Computed values

## Al1 Mo3 Nb1 Ti1 (Amm2)
HSE12s results
electronic density of states near the Fermi level (within about 0.2 eV): 0.696 states/eV per atom